Simulation summary

| Compound | Space group | Case | Functional | Remark | Result |
|---|---|---|---|---|---|
| gaseous Ir(C2H4)(C2H5)CpI | - | - | ωB97X-D3(BJ) | - | permanent electric dipole moment (μ) 5.68 D |
| amorphous indium zinc oxide with an atomic In:Zn ratio of 1:3 | - | Zn atom (bonded to 4 O; 3.30 Å from the defect) at interstitial H (charge -1; as a hydroxyl; nearest metals Zn at 2.4 Å, Zn at 2.5 Å, Zn at 2.6 Å, Zn at 2.6 Å and Zn at 2.7 Å) | r2SCAN | not checked against measurements; a learned potential made the glass; it may ionize in a larger cell; metals trap two of the electrons, and in HSE06 such forms are almost never as stable as charge +1; without the cell's charged background, about 0.2 eV higher per unit of positive charge; with the core hole its sign may differ | initial-state zinc 1s core-electron binding energy minus its mean value in the film without defects 0.15 eV; initial-state chemical shift of the Zn 1s XPS binding energy from the same atom's defect-free value -0.02 eV |
| polar dissociation of an isolated BHI2 molecule to BHI⁺ and I⁻ by electron impact | - | - | CCSD(T)//ωB97X-D3(BJ) | not checked against measurements | 0 K thermochemical threshold energy 7.77 eV |
| β-Si3N4 | P6_3/m | vacancy on the Si sublattice, in its lowest form at each charge | HSE06 | not checked against measurements | E_f(strained) − E_f(unstrained) for q = -2 at EF = E_VBM, hydrostatic ΔV/V0 = -1.5% -40 meV; E_f(strained) − E_f(unstrained) for q = -2 at EF = E_VBM, hydrostatic ΔV/V0 = +1.5% 17 meV; formation energy at -2% (001) biaxial strain relative to the unstrained crystal, charge state -2, Fermi level at the valence band maximum -333 meV; formation energy at +2% (001) biaxial strain relative to the unstrained crystal, charge state -2, Fermi level at the valence band maximum 120 meV; ΔE_form (-1% strain, uniaxial stress ∥ [100], q = -2, EF at VBM, most stable orientation) -103 meV; ΔE_form (+1% strain, uniaxial stress ∥ [100], q = -2, EF at VBM, most stable orientation) -46 meV |
| P21/c Hf0.5Zr0.5O2 with 6.25% of the cations replaced by Gd, charge-balanced by O vacancies at 1.56% site concentration | - | clamped to the polar phase's (001) plane at -2% biaxial strain, in its own lowest orientation, one quasi-random Hf15Zr15Gd2O63 cell | HSE06 on r2SCAN+rVV10 geometries | not checked against measurements | relative energy with respect to the ferroelectric Pca2_1 film -33.4 meV per formula unit |
| polar orthorhombic (space group No. 29) Hf0.5Zr0.5O2 co-substituted with Y (3.12% of cation sites) and Ga (3.12% of cation sites) plus compensating O-site vacancies (1.56% of O sites) | - | stress-free, one quasi-random Hf15Zr15YGaO63 cell, lowest unconstrained path found for polarization reversal in 32 formula units | r2SCAN+rVV10 | not checked against measurements | energy barrier for polarization reversal 33.5 meV per formula unit |
| ZnInGaO4 | R3m | Cr substituting for In, ordered model, neutral, 3 unpaired electrons | r2SCAN | - | minimum principal value of the onsite force-constant tensor Φii of the chromium atom 16.1 eV/Å²; middle eigenvalue of the on-site force-constant matrix of Cr 20.2 eV/Å²; on-site force constant of Cr along the stiffest direction 20.2 eV/Å² |
| clean TiN(100) | - | reaction [C2H6N]* + MoCp2H2 → H* + [C2H6N]MoH(C5H5)2 (MoCp2H2 = bis(cyclopentadienyl)dihydridomolybdenum) at a full inhibitor layer of bis(dimethylamino)dimethylsilane (bound by SiMe2(NMe2)2 → SiC4H12N* + C2H6N*; 1.1 per nm²), 1.78 nm² cell | optB88-vdW//r2SCAN+rVV10 | not checked against measurements | overall reaction energy, separated reactants to separated products 1.34 eV |